Calculated properties

TASK on r2SCAN geometries gives bulk Ge (Fd-3m) containing Zn_Ge defects at a site fraction of 0.781% (3.4×10²⁰ cm⁻³) (periodic array of neutral dopants, at the undoped r2SCAN lattice, no spin-orbit coupling, conduction band edge taken at L) (remark: the same calculation in HSE06 missed its lab check) an upward shift of the absorption onset energy of 0.537 eV.
r2SCAN+rVV10 gives polar orthorhombic (Pca21) Hf₀.₅Zr₀.₅O₂ with Sr on 3.12% of the cation sites and compensating vacancies on 1.56% of the O sites (clamped to the polar phase's (111) plane at -3% biaxial strain, in its own lowest orientation, one quasi-random Zr16Hf15SrO63 cell) (remark: not checked against measurements) an energy relative to the polar orthorhombic Pca2_1 film of -0.1 meV per formula unit.
r2SCAN-D4//ωB97X-D3(BJ) predicts that the product complex (PC) for TiH₂I₂ + H₂ → TiH₃I + HI (protolysis, gas phase) (singlet) (remark: not checked against measurements) has a ΔH(298 K) relative to separated reactants of 156.4 kJ mol⁻¹.
r2SCAN gives SnO₂ (P42/mnm) at a substitutional As doping level of 5.7×10²⁰/cm³ (2.08% of Sn positions) (periodic array of neutral dopants, at the undoped r2SCAN lattice, no spin-orbit coupling) (remark: not checked against measurements) an rms electron–defect scattering matrix element of the dopant multiplied by supercell volume Ω, for q = 0.57 Å⁻¹ at 1.07 eV from the conduction band edge of 220 eV Å³.
HSE06 predicts that the point defect Hf_Al in w-AlN (charge 0, spin 1/2, about Cs symmetry, nucleus: N with 3 Al at 1.87 to 1.90 Å and 1 Hf at 2.12 Å, 2.12 Å from the atom with the most spin) has a l = 1 component of the spin population in the atom's PAW sphere of 0.014 electrons.
r2SCAN predicts that an In atom (bonded to 5 O; 3.85 Å from the defect) at interstitial H (charge -1; as H on metal; nearest metals In at 1.8 Å, In at 2.2 Å, In at 2.5 Å, Ga at 3.0 Å and Ga at 3.2 Å) in amorphous indium gallium oxide with an atomic In:Ga ratio of 1:1 (remark: such values missed their lab check, which had only other elements; a learned potential made the glass; usually not the lowest form at this charge; the sign means little, as η is near 1) has a ¹¹⁵In NMR quadrupolar coupling parameter C_Q of 96 MHz and a ηQ of 0.96.
transition-state theory on r2SCAN+rVV10 gives C_1 on Mo(211) (remark: this method missed its lab check on barriers; the slab's magnetism may be an artefact) a jump rate per path along the easiest diffusion direction at 25 °C of 4.2e-05 s⁻¹, a jump rate per path along the easiest diffusion direction at 100 °C of 0.13 s⁻¹, a jump rate per path along the easiest diffusion direction at 250 °C of 1100 s⁻¹ and a jump rate per path along the easiest diffusion direction at 400 °C of 180000 s⁻¹.
DD-PBE0 on HSE06 geometries predicts that Zn on Al's site next to interstitial H in alpha-Al2O3 in R-3c (charge +1, spin 1/2, about C1 symmetry, nucleus: Al with 6 O at 1.84 to 1.95 Å, 1.93 Å from the atom with the most spin) (remark: the isotropic part lacks core polarization) has a ²⁷Al isotropic hyperfine coupling constant of -15.7 MHz and a b(²⁷Al) = (A∥ − A_iso)/2 of 1.02 MHz.
HSE06 gives Pd on Al's site in YAG (Y3Al5O12) in Ia-3d (on the 16a site with 6 O neighbours at a mean 1.92 Å, with the pure elements as reservoirs) (remark: a hybrid suits this metal reservoir poorly; not checked against measurements) a ΔHf (EF = E_VBM + Eg/2) of 7.89 eV, a favoured charge state with the Fermi energy at the middle of the band gap of 0.00 e, a formation energy (charge +1, Fermi level at VBM) of 5.07 eV, a formation energy (charge 0, Fermi level at VBM) of 7.89 eV, a formation energy (charge -1, Fermi level at VBM) of 11.24 eV and a formation energy (charge -2, Fermi level at VBM) of 16.41 eV.
B3LYP-D4/C-PCM predicts that the second transition state in the aqueous cleavage of the Ge-Si bond of GeH2-Si on an edge of a ten-atom cage cut from silicon and capped with H, as on a (100) face, with Si elsewhere (a cluster model of SiGe) by OH⁻ (3 further explicit waters, etchant at 1 mol/L, direct path with no adduct; at this point: H transfer) has a Ge–Si distance to the leaving group of 4.232 Å and an imaginary frequency (absolute value) of 1652 cm-1.
optB86b-vdW gives a bilayer of α-In2Se3-type Al2Se3 (fourfold side down) in AbBcA BaAcB stacking (sites lettered from the bottom, anions in capitals) (remark: not checked against measurements; rough, as the gap is nearly or fully closed) a computed energy gap of 0.09 eV.
r2SCAN molecular dynamics predicts that one impact of a neutral 50 eV Ar atom on clean (110) surface of tungsten (incident along the normal, aimed at a point 0.1 Å from the middle of the widest gap between the top atoms, on a line that passes 1.57 Å from W at the top and 1.73 Å from W at the top, slab at 0 K, depths below the host's highest atom, negative above it) (remark: one trajectory, not a mean) has a projectile depth position (t = 0.8 fs) of -3.97 Å, a projectile depth position (t = 5 fs) of -3.32 Å, a projectile depth position (t = 9.2 fs) of -2.67 Å, a projectile depth position (t = 13.4 fs) of -2.02 Å, a projectile depth position (t = 17.8 fs) of -1.37 Å and a projectile depth position (t = 22.4 fs) of -0.73 Å.
PBEsol + defect scattering theory gives interstitial C next to a vacancy of Al in Al3Ta in I4/mmm (vacancy on the 2b Al site, D022 structure) (remark: not checked against measurements; only the initial slope, as a whole at.% may add far less; spin-orbit coupling would change it) an isotropic average of the dilute-limit defect resistivity per at.% of 34.1 μΩ cm per at.%.
r2SCAN predicts that Ga_As–V_As in ZB GaAs (net spin 1 μB at charge 0 and 0 μB at charge -1, in a metastable form at charge -1) (remark: such values missed their lab check) has an emission FWHM at 0 K for electron capture in charge state 0 of 0.12 eV and an emission bandwidth at 0 K for hole capture by a center of charge -1 of 0.10 eV.
LC-ωPBE-D3(BJ)/SMD//B3LYP-D4 predicts that the aqueous-phase F⁻ + SiH₃-SiH₃ step cleaving the Si-Si bond (cluster representation of silicon) (2 further explicit waters, etchant at 1 mol/L, associative path) (remark: this method missed its lab check; no saddle was found, so a constrained structure stands in for it) has a Gibbs free energy of TS3 (Si-O bond formation) relative to the separated reactants at 25 °C of 96.9 kJ mol⁻¹.
r2SCAN gives interstitial Ru in amorphous TeO₂ (charge +4, mean over cells' lowest sites) (remark: a learned potential made the glass) an electrons lost by Ru according to Bader charge analysis of 1.87 e and a total magnetic moment of 2 Bohr magnetons.
PBEsol on r2SCAN+rVV10 geometries predicts that Y/Al co-doped BaTiO₃ perovskite (6 Y replacing Ba and 6 Al replacing Ti per 8 f.u.) (one quasi-random cell, stress-free, space group Cc, pseudocubic axes a ≤ b ≤ c) (remark: not checked against measurements) has a ⟨Z*aa⟩ of Ba of 2.77 e, a mean Born charge of barium in the b direction of 2.91 e, an average dynamical effective charge of barium in the c direction of 2.91 e, a ⟨Z*aa⟩ of Y of 4.06 e, a mean Born charge of yttrium in the b direction of 4.04 e and an average dynamical effective charge of yttrium in the c direction of 4.04 e.
RPBE on r2SCAN geometries predicts that the point defect Mn_Rh in RhSi in Pnma (rich limits set by the pure elements or spontaneous vacancies, ignoring other compounds) (remark: not checked against measurements) has a solution energy of Mn under Rh-rich conditions, relative to bulk Mn of 1.13 eV and a solution energy of Mn under Si-rich conditions, relative to bulk Mn of -0.45 eV.
HSE06-D3(BJ)//r2SCAN+rVV10 gives the etch step H(g) → H (on the site's neighbour Ge), with the surface's Si-Ge parted (the first reaction of H• near the Si-Ge back bond of (*Ge)2SiCl2; once the site has reacted with 1 Cl2) on Si0.5Ge0.5(100)-(2×1), with one Cl on each dimer atom (near the site: one Ge that starts bonded to Si at 2.37, Si at 2.39, Si at 2.42 and Ge at 2.47 Å, 1.22 nm² cell) (remark: not checked against measurements; includes the strain of a crowded layer; one random arrangement of the alloy) a reactant adsorption energy (negative if bound) of -0.02 eV and a reaction energy ΔEr (product relative to isolated reactants) of -1.02 eV.
HSE06 gives Cr on Al's site in zinc-blende AlAs in F-43m (in its lowest form at each charge) (remark: not checked against measurements) a relaxation volume in charge state 0 of 1.4 Å^3, a lowest (most negative or least positive) strain derivative of the formation energy among defect orientations, (001) biaxial tension, q = 0 of -42 meV/%, a largest (most positive or least negative) strain derivative of the formation energy among defect orientations, (001) biaxial tension, q = 0 of 11 meV/%, a dE_f/dε for uniaxial stress ∥ [110] (ε > 0 in tension, q = 0, min. over orientations) of -53 meV/% and a highest slope of formation energy vs. tensile strain among defect orientations, uniaxial stress along [110], charge 0 of 12 meV/%.
ωB97M-V/SMD//B3LYP-D4 gives the second intermediate in the aqueous cleavage of the Si-C bond of SiF3-C6H5 (a cluster model of a low-k film, as made or after a plasma) by HF2⁻ (3 further explicit waters, etchant at 1 mol/L, associative path; at this point: adduct) a WBI(Si–C_leaving) of 0.65, an IAO-derived charge of the silicon center of 1.90 e and a q_IAO(leaving C) of -0.40 e.
DD-r2SCAN gives Pd on Zr's site in monoclinic ZrO2 in P21/c (net spin 2 μB at charge +2 and 1 μB at charge +1, in a metastable form at charge +2) (remark: the same atoms are lower as another defect; from an extrapolated curve; such values missed their lab check) a Franck–Condon shift dFC in charge state +2, from the geometry of charge state +1 of 1.00 eV and a dimensionless Huang–Rhys coupling constant S for the defect relaxing in charge state +2 from its charge +1 geometry of 26.
r2SCAN predicts that a Zn atom (bonded to 4 O at 1.97 to 2.02 Å) in amorphous gallium zinc oxide with an atomic Ga:Zn ratio of 2:1 (defect-free, quenched sample 6) (remark: such values missed their lab check; a learned potential made the glass; the sign means little, as η is near 1) has a ⁶⁷Zn quadrupolar coupling constant C_Q of -5.8 MHz and a ηQ of 0.92.
TASK predicts that an O dangling bond with a single Si back-bond near the SiO₂/Si(111) interface (4.2 Å into the amorphous SiO2 from interface 1) (remark: one site in one model; one charge is only metastable; the defect moves or rebonds away from this site; its rebonding leaves an atom further out short of a bond; the same calculation in HSE06 missed its lab check) has a defect level (+1/0) above EV of silicon of -0.05 eV.
HSE06-D3(BJ)//r2SCAN+rVV10 gives the etch step (*Ge)(*GeH)2GeF + HF(g) → (*GeH)2GeF2 + *GeH (HF breaking the Ge-Ge back bond) on (110)-oriented germanium in which every top surface atom carries one H atom (1.36 nm² cell) (remark: not checked against measurements) a reactant adsorption energy (negative if bound) of -0.40 eV and a reaction energy ΔEr (product relative to isolated reactants) of 0.13 eV.
optB86b-vdW on r2SCAN geometries predicts that Na on Ta's site in TiTaN2 in I41/amd (an ordered alloy) (remark: not checked against measurements) has a solution energy of Na relative to bulk Na and bulk Ta of 0.71 eV.
r2SCAN predicts that Ag on Si's site in Ti3SiC2 in P63/mmc has a QTAIM atomic charge q(Ag) of -0.91 e, a local magnetic moment on Ag of 0 Bohr magnetons, a relaxation volume ΔV_rel of 6.7 Å^3, a nearest Ag–Ti separation of 2.77 Å and a nearest Ag–Si separation of 2.94 Å.
PBEsol on HSE06 geometries predicts that an N vacancy (charge +3; 3.7 Å into the amorphous Si3N4 from the interface at the N face (000-1) of Al0.25Ga0.75N; nearest its centre are Si at 2.7 Å, N at 2.7 Å and N at 2.8 Å) in a stack of Si₃N₄ on the polar planes of Al₀.₂₅Ga₀.₇₅N (remark: atoms' shifts narrowly missed their lab check; one small model of the interface; includes a wider rearrangement of the stack; atoms move off their sites; a bond of the stack has broken) has an initial-state Si 2p XPS shift produced by the defect at a single atomic site 3.1 Å from its center of 0.90 eV, an initial-state Si 2p core-level shift (CLS) in binding energy due to the defect for a single atom at 3.3 Å from its centre (3rd highest in value of 3 inequivalent sites there) of 1.06 eV, an initial-state ΔBE(Si 2p) due to the defect (single atom, 2nd highest ΔBE of 3 site types 3.3 Å from defect center) of 1.23 eV, a change in Si 2p binding energy on introducing the defect (initial-state model, single-atom value, highest among 3 kinds of site 3.3 Å from the defect centre) of 1.33 eV, an initial-state Si 2p XPS shift produced by the defect at a single atomic site 3.4 Å from its center of 0.91 eV and an initial-state N 1s XPS shift produced by the defect at a single atomic site 3.4 Å from its center of 0.38 eV.
r2SCAN gives a Si vacancy with added H near the interface of SiO2 on the polar faces of 4H-SiC (0.7 Å into the 4H-SiC from interface 1, the Si face, (0001), of 4H-SiC against SiO2) (remark: one site in one model; the defect moves or rebonds away from this site; includes a wider rearrangement of the stack; a broken-symmetry spin state; not checked against measurements) a detachment energy of hydrogen as a free atom, with the charge state staying at +1 of 1.88 eV and a binding energy with respect to free atomic hydrogen for a mid-gap Fermi level in 4H-SiC (positive means favourable) of 3.19 eV.
harmonic transition-state theory on r2SCAN+rVV10//rev-vdW-DF2 gives the reaction HI* → H* + I* on Rh(111) precovered with 1.9 (EtCp) per nm² (1.57 nm² cell) (remark: the same calculation in rev-vdW-DF2 missed its lab check on clean surfaces' barriers; any barrier to entering the layer is left out; the saddle is mainly another motion than the bond's breaking; the slab's lower magnetic state isn't used) a log10 of the probability of reaction per impinging gas molecule at 300 °C, provided the layer does not block it of 0.0.
r2SCAN+rVV10 gives Hf(NEtMe)4 adsorbed on hydroxylated bixbyite In2O3(111), with 3.4 bridging OH per nm² (coverage 0.56 per nm², intact) (remark: at best metastable, as a reacted form is lower in r2SCAN+rVV10; a bond of the surface opens) a shortest N-In bond length between adsorbate and surface of 2.43 Å, a shortest Hf-O bond length between adsorbate and surface of 2.18 Å, a min. d(H···N), H-bond with surface O-H as the donor of 1.80 Å, a largest Δr(Hf–N) upon adsorption of 0.260 Å, a largest Δr(C–N) upon adsorption of 0.030 Å and a largest Δr(C–H) upon adsorption of -0.013 Å.
HSE06 gives Ge at an interstitial site near the interface between HfO₂/SiO₂ and strained Si₀.₇₅Ge₀.₂₅(001) (in-plane lattice parameter of Si) (0.9 Å into the Si0.75Ge0.25 from interface 4, the lower (001) face of Si0.75Ge0.25 against SiO2, bonded to 3 O at charge +2, bonded to 2 Si at charge -1, Fermi level at the VBM of Si0.75Ge0.25, against Ge) (remark: one site in one model; its depth differs with its charge; not checked against measurements) a formation energy for a defect charge of +2 of 2.45 eV.